- Ti$_5$Ta$_4$Nb$_2$ (P$\bar{1}$): r²SCAN Nb local moment -0.05 μB
- KMn(SO$_4$)$_2$ (C2/m): r2SCAN+U cell volume per atom 14.0 Å³ per atom
- V$_4$InC$_2$S (P$\bar{6}$m2): r²SCAN ω$_p$ 3.71 eV, √⟨v_F²⟩ 2.97 ×10⁵ m/s, ρ·λ 11.9 ×10⁻¹⁶ Ω m², min. plasma freq. 2.52 eV, max. plasma freq. 4.17 eV, ρλ product along the best axis 9.47 ×10⁻¹⁶ Ω m²
- Ag$_3$GaAl$_2$ (P2$_1$/m): r²SCAN ratio of absorption cross-section to particle volume for a small sphere suspended in water at wavelengths of 400 to 700 nm 8.6 μm²/μm³, ratio of absorption cross-section to particle volume for a small sphere suspended in water at wavelengths of 700 to 1350 nm 3.0 μm²/μm³
- La3YIr2 (C2/m): r²SCAN ΔH$_f$ -0.69 eV per atom
- NiSbP (P2$_1$3): r²SCAN reflectance at a wavelength of 450 nm 61 %, reflectance at a wavelength of 550 nm 61 %, reflectance at a wavelength of 633 nm 62 %, reflectance at a wavelength of 650 nm 61 %
- La3Ga3Si (Imm2): r²SCAN (remark: metallic, and in good metals electrons carry most of the heat) Pugh's ductility index (B/G) 1.43, longitudinal sound velocity 4.38 km/s, transverse elastic wave velocity v$_t$ 2.64 km/s, average speed of sound 2.91 km/s, Debye temperature 294 K, lower limit of lattice thermal conductivity 0.62 W/mK
- Na$_2$AcTcN$_4$ (Pmn2$_1$): r2SCAN shifted to the HSE06 gap n (E ∥ a, λ = 589 nm) 2.63, refractive index at 589 nm for light polarized along b 2.42, RI at 589 nm (along c) 2.49
- Ba$_2$GeSi (Amm2): r²SCAN distance between the nearest germanium and silicon atoms 2.57 Å, distance between the nearest barium and germanium atoms 3.43 Å, distance between the nearest barium and silicon atoms 3.43 Å
- Hf$_2$RuGa$_3$ (P6$_3$/mmc): r²SCAN lightness in the CIE L*a*b* color space 76, a* value 4, b* 3, CIELAB chroma C* 5
- Zr$_5$Sb$_3$S (P6$_3$/mcm): r²SCAN absorptive part of the interband relative permittivity at 0.5 eV 59, absorptive part of the interband relative permittivity at 0.75 eV 40, absorptive part of the interband relative permittivity at 1 eV 36, absorptive part of the interband relative permittivity at 1.25 eV 37, absorptive part of the interband relative permittivity at 1.5 eV 33, absorptive part of the interband relative permittivity at 2 eV 17
- CuScSnS$_3$ (Cmc2$_1$): r²SCAN electron effective mass m$_n$* (density of states) 2.0 m_e, effective density of states at the conduction band edge at room temperature 6.9e+19 cm^-3, CB1–CB2 separation 0.00 eV, effective mass of a hole (m*$_h$) 1.6 m_e, m$_{dh}$* 2.4 m_e, hole effective density of states (Nv) at room temperature 9.3e+19 cm^-3
- La$_4$Pt$_2$Au$_3$ (P$\bar{3}$m1): r²SCAN spectral width of the hyperbolic regime 0.00 eV, avg. Im ε$_{inter}$ for λ from 800 to 2500 nm 40
- NiCr2S4 (C2/m): r²SCAN theoretical lowest direct bandgap 0.74 eV
- Cu$_3$(TeO$_3$)$_2$I$_2$ (C2/m): r2SCAN+rVV10 cell volume per atom 19.0 Å³ per atom
- C$_{17}$H$_{12}$MnNO$_4$ (P$\bar{1}$): r2SCAN+rVV10 shifted to the HSE06 gap refractive index at 589 nm in a direction 25° from the a axis 1.72, real part of the refractive index at 589 nm with the electric field 20° off the b axis 1.98, refractive index at 589 nm at 36° to the c axis 2.12